Calculated properties

[a mean-field microkinetic model on r²SCAN+rVV10//rev-vdW-DF2 (worse than guessing on published processes)] Ni deposited on Ni(111) by thermal ALD, precursor Ni(dmap)2, first co-reactant HI, second co-reactant H2, doses: 10 Pa for 2 s then 100 Pa for 10 s then 100 Pa for 10 s, with 5 s purges, dmap: 1-dimethylamino-2-propoxide (remark: this model missed its lab check; the model has no sink for the precursor's carbon, so any that stays limits growth; etching; that may be false, as this functional puts deposition too far uphill; etching may be this functional's error): net Ni growth per cycle (400 °C) = -1.2 atoms/nm²